First-principles data

HfZr2VAl3 in P-6m2, no spin | DFT-r2SCAN | ΔEf: -0.29 eV atom⁻¹
CaZrN2 in R-3m | DFT-r2SCAN | ΔEf: -1.77 eV atom⁻¹
CsAgBr3 in I4/mcm | DFT-r2SCAN | ΔEf: -1.10 eV atom⁻¹
KNb3O4F2 in Cm, treated as non-magnetic | DFT-r2SCAN | ΔEf: -2.64 eV atom⁻¹
SrCu2Te2 in P-3m1 | DFT-r2SCAN | ΔEf: -0.77 eV atom⁻¹
Na2LiCuS2 in Ibam | DFT-PBE | ΔEf: -0.93 eV atom⁻¹
PtBiSb in P2_13 | r2SCAN+rVV10 | ΔEf: -0.39 eV atom⁻¹
TcF4 in Fdd2 | DFT-r2SCAN | ΔEf: -2.38 eV atom⁻¹
BeB2C2 in Pnma | DFT-r2SCAN | ΔEf: -0.09 eV atom⁻¹
Tl3AsI6 in Fm-3m | r2SCAN+rVV10 | ΔEf: -0.39 eV atom⁻¹
Na2SiB3 in R-3m | r2SCAN+rVV10 | ΔEf: -0.08 eV atom⁻¹
Mg2NCl in P6_3/mmc | DFT-r2SCAN | ΔEf: -1.38 eV atom⁻¹
YScCu2Al in P42/mnm | DFT-r2SCAN | ΔEf: -0.34 eV atom⁻¹
Nd2Dy4O9 in Cm | DFT-r2SCAN | ΔEf: -3.79 eV atom⁻¹
Ru2Br5Cl13 in P1 | r2SCAN+rVV10 | ΔEf: -0.43 eV atom⁻¹
Tl3CoF6 in C2/m | r2SCAN+U | ΔEf: -2.06 eV atom⁻¹
CaB2O4 in C2/c | DFT-r2SCAN | ΔEf: -2.91 eV atom⁻¹; vs experimental value: CaB2O4 (orthorhombic, Pbcn): formation enthalpy -2031 kJ/mol
BiIrSe in P2_1/c | DFT-r2SCAN | ΔEf: -0.03 eV atom⁻¹
Mg5Be3B12 in P2/m | DFT-PBE | ΔEf: -0.07 eV atom⁻¹
NbV6Os in Pm-3 | DFT-r2SCAN | ΔEf: -0.09 eV atom⁻¹
KCoO2 in C2/c | r2SCAN+U | ΔEf: -1.30 eV atom⁻¹
CaCO2(SO4) in C2/c | DFT-r2SCAN | ΔEf: -1.99 eV atom⁻¹
chalcopyrite NaPN2 in I-42d | DFT-HSE06 | ΔEf: -0.70 eV atom⁻¹
Ra2Sr(O2)3 in C2/m | DFT-HSE06 | ΔEf: -1.80 eV atom⁻¹
Sr4N2IBr in R-3m | r2SCAN+rVV10 | ΔEf: -1.46 eV atom⁻¹
CsNiI3 in P6_3/mmc | DFT-PBE | ΔEf: -0.69 eV atom⁻¹
Al3BP4 in P6_3mc | DFT-r2SCAN | ΔEf: -0.53 eV atom⁻¹
Ge2RuI6 in C2/m | DFT-r2SCAN | ΔEf: -0.25 eV atom⁻¹
Cs3Fe4(PO4)4 in P1 | DFT-r2SCAN | ΔEf: -2.17 eV atom⁻¹
eta-TiNi3 in P6_3/mmc | DFT-r2SCAN | ΔEf: -0.47 eV atom⁻¹; vs experimental value: formation enthalpy -140.16 kJ/mol (298 K)
Y2Ni2Al in Immm | DFT-r2SCAN | ΔEf: -0.52 eV atom⁻¹
Li2B2O3F2 in R32 | DFT-r2SCAN | ΔEf: -2.75 eV atom⁻¹